Calculated properties

Within r2SCAN+rVV10, (NO2)PtF6(111) surface (space group Cmmm) is found to have an E_vac − EF of 8.0 eV.
Within r2SCAN+rVV10, MgB2C2 (space group Pnnm) is found to have a mean atomic volume of 9 Å³ per atom.
Within r2SCAN+rVV10, harmonic, NiSbAs (space group P2_13) is found to have a lowest cell-doubling phonon frequency (r2SCAN, negative if imaginary) of 63 cm^-1, an ω_max(Γ) (r2SCAN, no LO-TO splitting) of 249 cm^-1, a lowest Γ-point optical phonon frequency (r2SCAN, negative if imaginary) of 89 cm^-1, an average phonon frequency ⟨ω⟩ calculated with r2SCAN of 174 cm^-1, a ZPVE (r²SCAN) of 32.4 meV atom⁻¹ and a ratio of upper to lower edge energy of the lowest-energy phonon gap with the r2SCAN meta-GGA (taken as 1 if gapless) of 1.09.
Within r2SCAN meta-GGA, CaY2Te4 (space group Pnma) is found to have a mean atomic volume of 34 Å³ per atom.
FeIrO4 (space group I4_1md) was studied in r2SCAN+U, where its D_calc equals 8.17 g cm⁻³, its E_compound − E_competing phases equals 8 meV atom⁻¹ and its density of states at the Fermi level equals 0.16 per eV per atom.
Ca2CdAs2 (space group Cmc2_1) was studied in r2SCAN meta-GGA, where its formation energy from the elements equals -1.1 eV/atom.
Hf4CO (space group P2_1/c) was studied in r2SCAN+rVV10, where its bulk modulus equals 185 GPa.
Within r2SCAN with the gap of HSE06, with independent particles, BaGa2Sb2O7 (space group R32) is found to have a largest principal refractive index in the long-wavelength limit of 1.85 and an effective single-oscillator energy of 8.2 eV.